First-principles data

- atomic H adsorbed on Ru(10-15) precovered with 7.4 CH3 per nm², 1.35 nm² cell: rev-vdW-DF2 minimum adsorbate–surface H–Ru distance 1.86 Å
- SiO2(101) (α-cristobalite, single SiOH: 4.9 nm⁻²), O atom (in C5H15N2O3Sn; bonded to O and Sn) of the adsorbed product of the step O-SnMe(NMe2)2* + O3 → O-Sn(NMe2)2(OOOMe)* (earlier: SnMe(NMe2)3 binds at O-H and loses NMe2 as HNMe2), adsorbed at a surface density of 0.61 × 10¹⁴ per cm²: HSE06 ΔSCF on r²SCAN+rVV10 geometries (remark: not checked against measurements; the product may have lower forms; less sure, as electrons probably drifted into a level that the hole pulls down) chemical shift ΔEb of the oxygen 1s binding energy relative to oxygen bonded to oxygen in O3 vapour -3.38 eV
- bare tetragonal SrTiO3(001), TiO2-ended, ordered monolayer of the carboxylic acid C9H18O2 (R-COOH → RCOO* + H*, R = octyl, H* on a surface anion): optB88-vdW on rev-vdW-DF2 geometries (remark: this kind of calculation missed its lab check) surface coverage giving the lowest energy per molecule, out of 3.3 and 4.95 3.30 molecules/nm²
- amorphous InGaO_x (In/Ga = 1/5), O atom (bonded to 3 Ga at 1.81 to 1.95 Å), quenched structure 4, no defects: r²SCAN with semicore states (remark: such values missed their lab check; a learned potential made the glass) oxygen-17 quadrupolar coupling C_Q 4.77 MHz
- hydroxylated monoclinic HfO2(001), with 7.6 bridging OH per nm², then modified (added HF: 0.9 per nm²), recoil ejection of HfF from the surface, single-trajectory MD, 18.02 eV recoil of the whole HfF group along the outward surface normal, 6 Hf-O bonds to the surface, Hf 1.90 Å below the highest atom, 1.06 nm² cell, 0 K, departing fragment including ligands taken along by the kicked atoms and excluding any that broke off: r²SCAN molecular dynamics (remark: may be off, as the trajectory didn't conserve energy well) m_sph of the departing fragment at t = 115.82 fs 0.00 Bohr magnetons, m_sph of the departing fragment at t = 140.09 fs 0.00 Bohr magnetons, m_sph of the departing fragment at t = 163.88 fs 0.00 Bohr magnetons, m_sph of the departing fragment at t = 188.2 fs 0.00 Bohr magnetons, m_sph of the departing fragment at t = 215.06 fs 0.00 Bohr magnetons, m_sph of the departing fragment at t = 243.98 fs 0.00 Bohr magnetons
- a-InGaZnO4 terminated by OH at an areal density of 6.9 nm⁻², band of the Ga-O stretch of OH bonded to Ga (the lower in wavenumber of 2 such; one mode per cell) at the reacting site before the step O-H* + Si(OEt)4 → O-Si(OEt)3* + EtOH, 1.2 nm² surface cell: rev-vdW-DF2 (remark: such values missed their lab check in r2SCAN+rVV10; one small patch, and a learned potential made the glass) harmonic frequency 589 cm⁻¹
- monoclinic Hf0.5Zr0.5O2, space group P21/c, εxx = εyy = +2% referred to the polar phase's (101) plane, this phase's own lowest-energy orientation, one SQS realization, Hf16Zr16O64: HSE06 on r²SCAN+rVV10 geometries (remark: not checked against measurements) energy difference from the polar Pca2_1 film, E − E_film(Pca2_1) 23.0 meV per formula unit
- structurally distorted (100)-oriented cubic TaN with a bare surface, C atom (bonded to 2 C and 2 Co) of intact adsorbed dicobalt hexacarbonyl tert-butylacetylene, adsorbed at a surface density of 0.65 × 10¹⁴ per cm²: PBEsol ΔSCF on r²SCAN+rVV10 geometries (remark: not checked against measurements; the thin slab distorts; the surface is metastable, as it has a lower form; a lower magnetic state wasn't used; partly dissociated, with a bond stretched by over 18%; the slab is probably too thin, so it may be 0.4 eV off) core-level C 1s binding-energy shift (relative to C bonded to 2 C and 2 Co in gaseous CCTBA, after adding the adsorbate-free surface's work function) -3.23 eV